Computed values

According to PBE, LiAgTaNbO₆ (#5) has a mean interatomic distance between lithium and its 4 nearest neighbouring atoms of 2.035 Å and a mean interatomic distance between silver and its 4 nearest neighbouring atoms of 2.404 Å.

According to PBE, NaLiTaNbO₆ (#5) has a mean interatomic distance between lithium and its 4 nearest neighbouring atoms of 2.051 Å and a mean interatomic distance between sodium and its 4 nearest neighbouring atoms of 2.387 Å.

At the PBE level, LiGeSiN₃ (#8) shows a mean interatomic distance between lithium and its 4 nearest neighbouring atoms of 2.150 Å.

At the PBE level, Na₂Li₂B₂O₅ (#1) shows a mean interatomic distance between lithium and its 4 nearest neighbouring atoms of 2.083 Å.